PBE0-D4//rev-vdW-DF2 gives solid C9H19BN2 (SMILES [BH3-]c1n(C(C)C)cc[n+]1C(C)C) (molecular crystal, space group P21/c, 4 formula units per primitive cell) (remark: the same calculation in rev-vdW-DF2 missed its lab check on differences between like compounds; melting and decomposition are ignored; a very soft mode may overstate the entropy and pressure) a decimal logarithm of the saturated vapour pressure in Pa at 25 °C of 0.5, a decimal logarithm of the saturated vapour pressure in Pa at 50 °C of 1.8, a decimal logarithm of the saturated vapour pressure in Pa at 100 °C of 3.9, a decimal logarithm of the saturated vapour pressure in Pa at 150 °C of 5.5 and a temperature giving 1 Torr saturation vapor pressure over the solid of 329 K. rev-vdW-DF2 gives solid Fe(C6H8P)(C5H5) (C6H8P has SMILES PCc1cc[cH-]c1) (molecular crystal, space group P21/c, 4 formula units per primitive cell) (remark: this method missed its lab check on differences between like compounds; melting and decomposition are ignored; this method overstates metal-organics' vapor pressures, on average over tenfold; this functional's sublimation energies depend on the pseudopotentials) a decimal logarithm of the saturated vapour pressure in Pa at 25 °C of -0.6, a decimal logarithm of the saturated vapour pressure in Pa at 75 °C of 1.7, a decimal logarithm of the saturated vapour pressure in Pa at 125 °C of 3.5 and a temperature giving 1 Torr saturation vapor pressure over the solid of 358 K. PBE0-D4//rev-vdW-DF2 gives solid SbBr3 (molecular crystal, space group Pnma, 4 formula units per primitive cell) (remark: the same calculation in rev-vdW-DF2 missed its lab check on differences between like compounds; melting and decomposition are ignored; the crystal's vibrations may need more k-points) a decimal logarithm of the saturated vapour pressure in Pa at 25 °C of -0.6, a decimal logarithm of the saturated vapour pressure in Pa at 50 °C of 0.5, a decimal logarithm of the saturated vapour pressure in Pa at 100 °C of 2.3, a decimal logarithm of the saturated vapour pressure in Pa at 150 °C of 3.7 and a temperature giving 1 Torr saturation vapor pressure over the solid of 367 K. PBE0-D4//rev-vdW-DF2 predicts that solid Sc(thd)3 (molecular crystal, C2/c, Z = 4 (primitive cell), ordered model of the disordered structure) (remark: the same calculation in rev-vdW-DF2 missed its lab check on differences between like compounds; melting and decomposition are ignored; this method overstates metal-organics' vapor pressures, on average over tenfold) has a decimal logarithm of the saturated vapour pressure in Pa at 25 °C of -2.1, a decimal logarithm of the saturated vapour pressure in Pa at 125 °C of 3.6, a decimal logarithm of the saturated vapour pressure in Pa at 175 °C of 5.5, a decimal logarithm of the saturated vapour pressure in Pa at 225 °C of 6.9 and a temperature giving 1 Torr saturation vapor pressure over the solid of 366 K. rev-vdW-DF2 gives solid Al2(C6H14NO)2(Me)4 (C6H14NO has SMILES CC(C)N([O-])C(C)C) (molecular crystal, SG P-1, 1 f.u./primitive cell) (remark: this method missed its lab check on differences between like compounds; melting and decomposition are ignored; this method overstates metal-organics' vapor pressures, on average over tenfold; a very soft mode may overstate the entropy and pressure; this functional's sublimation energies depend on the pseudopotentials) a decimal logarithm of the saturated vapour pressure in Pa at 25 °C of -5.1, a decimal logarithm of the saturated vapour pressure in Pa at 125 °C of 0.6, a decimal logarithm of the saturated vapour pressure in Pa at 175 °C of 2.4, a decimal logarithm of the saturated vapour pressure in Pa at 225 °C of 3.9 and a temperature giving 1 Torr saturation vapor pressure over the solid of 439 K. rev-vdW-DF2 gives solid La(thd)3(bipy) (molecular crystal, P-1 symmetry, primitive-cell Z = 2, hypothetical structure with the Dy analogue as template) (remark: this method missed its lab check on differences between like compounds; melting and decomposition are ignored; this method overstates metal-organics' vapor pressures, on average over tenfold; a very soft mode may overstate the entropy and pressure; this functional's sublimation energies depend on the pseudopotentials) a decimal logarithm of the saturated vapour pressure in Pa at 25 °C of -13.1, a decimal logarithm of the saturated vapour pressure in Pa at 175 °C of -0.8, a decimal logarithm of the saturated vapour pressure in Pa at 225 °C of 1.7, a decimal logarithm of the saturated vapour pressure in Pa at 275 °C of 3.7 and a temperature giving 1 Torr saturation vapor pressure over the solid of 508 K. r²SCAN-D4//rev-vdW-DF2 predicts that solid Cr(C5H5)(allyl)(CO)2 (molecular crystal, P21/c, Z = 8 (primitive cell), ordered model of the disordered structure) (remark: the same calculation in rev-vdW-DF2 missed its lab check on differences between like compounds; melting and decomposition are ignored; this method overstates metal-organics' vapor pressures, on average over tenfold) has a decimal logarithm of the saturated vapour pressure in Pa at 25 °C of 1.2, a decimal logarithm of the saturated vapour pressure in Pa at 75 °C of 3.2, a decimal logarithm of the saturated vapour pressure in Pa at 125 °C of 4.7 and a temperature giving 1 Torr saturation vapor pressure over the solid of 320 K. PBE0-D4//rev-vdW-DF2 gives solid Fe(C5Me5)(C4H4N) (C4H4N has SMILES c1cc[n-]c1) (molecular crystal, P21/c, Z = 4 (primitive cell), ordered model of the disordered structure) (remark: the same calculation in rev-vdW-DF2 missed its lab check on differences between like compounds; melting and decomposition are ignored; this method overstates metal-organics' vapor pressures, on average over tenfold) a decimal logarithm of the saturated vapour pressure in Pa at 25 °C of 1.6, a decimal logarithm of the saturated vapour pressure in Pa at 50 °C of 2.7, a decimal logarithm of the saturated vapour pressure in Pa at 100 °C of 4.5, a decimal logarithm of the saturated vapour pressure in Pa at 150 °C of 5.8 and a temperature giving 1 Torr saturation vapor pressure over the solid of 310 K. r²SCAN+rVV10//rev-vdW-DF2 gives solid Ag(C10H10F7O2)(PEt3) (C10H10F7O2 has SMILES CC(C)(C)C(=O)C=C([O-])C(F)(F)C(F)(F)C(F)(F)F) (molecular crystal, space group Pbcn, 8 formula units per primitive cell) (remark: the same calculation in rev-vdW-DF2 missed its lab check on differences between like compounds; melting and decomposition are ignored; a very soft mode may overstate the entropy and pressure) a decimal logarithm of the saturated vapour pressure in Pa at 150 °C of 0.0. rev-vdW-DF2 gives solid Pd(C12H28NP2Te2)2 (C12H28NP2Te2 has SMILES CC(C)P(=[Te])(N=P([Te-])(C(C)C)C(C)C)C(C)C) (molecular crystal, space group P-1, 1 formula unit per primitive cell) (remark: this method missed its lab check on differences between like compounds; melting and decomposition are ignored; this method overstates metal-organics' vapor pressures, on average over tenfold; a very soft mode may overstate the entropy and pressure; this functional's sublimation energies depend on the pseudopotentials) a decimal logarithm of the saturated vapour pressure in Pa at 25 °C of -19.4, a decimal logarithm of the saturated vapour pressure in Pa at 350 °C of 1.1, a decimal logarithm of the saturated vapour pressure in Pa at 400 °C of 2.4, a decimal logarithm of the saturated vapour pressure in Pa at 450 °C of 3.6 and a temperature giving 1 Torr saturation vapor pressure over the solid of 662 K. PBE0-D4//rev-vdW-DF2 predicts that solid Fe2(CO)6(Se2) (molecular crystal, space group P-1, 2 formula units per primitive cell) (remark: the same calculation in rev-vdW-DF2 missed its lab check on differences between like compounds; melting and decomposition are ignored; this method overstates metal-organics' vapor pressures, on average over tenfold) has a decimal logarithm of the saturated vapour pressure in Pa at 0 °C of -0.9, a decimal logarithm of the saturated vapour pressure in Pa at 25 °C of 0.5, a decimal logarithm of the saturated vapour pressure in Pa at 50 °C of 1.8, a decimal logarithm of the saturated vapour pressure in Pa at 100 °C of 3.7 and a temperature giving 1 Torr saturation vapor pressure over the solid of 331 K. r²SCAN+rVV10//rev-vdW-DF2 predicts that solid Mo(C4H7)(C5H5)(CO)2 (C4H7 has SMILES C=C([CH2-])C) (molecular crystal, P21/c symmetry, primitive-cell Z = 4, hypothetical structure with the Cr analogue as template) (remark: the same calculation in rev-vdW-DF2 missed its lab check on differences between like compounds; melting and decomposition are ignored) has a decimal logarithm of the saturated vapour pressure in Pa at 25 °C of -1.9, a decimal logarithm of the saturated vapour pressure in Pa at 50 °C of -0.5, a decimal logarithm of the saturated vapour pressure in Pa at 100 °C of 1.6, a decimal logarithm of the saturated vapour pressure in Pa at 150 °C of 3.3 and a temperature giving 1 Torr saturation vapor pressure over the solid of 386 K.